Simulation summary

Q: What does ωB97M-V//r2SCAN+rVV10 give for the reaction Ni* + Hhfac(g) → Ni(hfac)* + H* (on O) at a top Ni atom (originally bonded to 5 O) on adsorbate-free NiO(100) (simulation cell with a 1.38 nm² cross-section parallel to the surface) (remark: not checked against measurements)?
A: The ligand-uptake reaction energy is -2.05 eV.

Q: What does r2SCAN+rVV10 give for wurtzite AlN with Mg on 8.33% of the cation sites and Si on 8.33% of the cation sites ((0001) film at -2% biaxial strain, one quasi-random Al40Mg4Si4N48 cell) (remark: this method missed its lab check)?
A: The ε∞ (E ⊥ c) is 4.17 and the optical dielectric constant along the c-axis is 4.42.

Task: estimate the DD-PBE0 result for H interstitial in amorphous In-Ga-Zn-O (In:Ga:Zn = 2:1:1) (model 6 (171 atoms/cell)) (remark: a learned potential made the glass; the activation energy is too high, to judge by measurements).
Answer: long-range migration enthalpy Em from the ground-state site, q = +1 1.27 eV

Q: What does r2SCAN+rVV10 on rescaled rev-vdW-DF2 geometries give for the Sc-terminated ScSi(010) slab with one Mo atom substituted for Sc in its uppermost atomic plane (axes c < a < b) (remark: the same calculation in rev-vdW-DF2 missed its lab check on pure metals)?
A: The substitution energy of Mo for Sc relative to bulk Mo and bulk Sc is 1.97 eV.

Task: estimate the r2SCAN ΔSCF on HSE06 geometries result for a Si atom (bonded to 3 N at 1.76 to 2.03 Å; 3.7 Å from the defect's centre; 5.4 Å into the amorphous Si3N4 from the interface) at an N vacancy (charge -3; 5.8 Å into the amorphous Si3N4 from the interface) in a stack of SiO₂-on-Si₃N₄ structure (remark: atoms' shifts narrowly missed their lab check; one small model of the interface; atoms move off their sites; the frozen core made Si's shifts 12% too large in test molecules).
Answer: Si 2p binding energy shift relative to the average inside the defect-free amorphous Si₃N₄ -2.91 eV

Task: estimate the r2SCAN + Landauer transport result for interstitial sulfur in the asymmetric Σ75 52.2° grain boundary (3 4̄ 0)/(2 1̄1 10) of body-centred cubic molybdenum (number 2 of 93 candidate sites, most stable first, ranked by a machine-learned force field, solute areal density 0.67 nm⁻²) (remark: this method missed its lab check on pure metals' clean boundaries).
Answer: RA_doped − RA_clean 0.025 fΩ m², specific resistance (resistance × area) 0.970 fΩ m², electron reflection coefficient R (mean), (3 4̄ 0) side incidence 53.7 %, electron reflection coefficient R (mean), (2 1̄1 10) side incidence 53.0 % and Landauer conductance per unit area 0.5497 ×10¹⁵ S/m²

Q: What does HSE06 on r2SCAN geometries give for an O vacancy (charge +1; the missing O was bonded to 2 In and 1 Ga; nearest metals In at 2.3 Å, In at 2.4 Å, Ga at 2.9 Å, In at 3.0 Å and Zn at 3.4 Å) in amorphous 2:3:1 indium-gallium-zinc oxide (remark: not checked against measurements; a learned potential made the glass; it may ionize in a larger cell; this form is never the stable one in HSE06)?
A: The rms width of the whole ESR spectrum from In, Ga and H hyperfine coupling is 655.1 mT, the residual In, Ga and H hyperfine-induced ESR width without the dominant nucleus (SD of the full spectrum about its centre) is 38.4 mT and the spin PR (fraction of the ~170-atom supercell) is 0.028.

Q: What does r2SCAN-D4//ωB97X-D3(BJ) give for the gas-phase dissociative ionization e⁻ + MoHF5 → MoHF4⁺ (rearranged) + F + 2 e⁻ (remark: not checked against measurements; lacks the spin-orbit correction)?
A: The reaction threshold energy from thermochemistry at 0 K is 13.40 eV.